[GGA-PBE] Al4AsP3 in P-43m: compression modulus = 79 GPa
[TPSS] PdSn in R3̄m: density of states N(E) averaged over approximately E_F ± 0.2 eV = 0.545 states/eV per atom, average band velocity magnitude at E_F = 6.827 10⁵ m/s, ΔE (vs. Pnma phase) = 178.0 meV atom⁻¹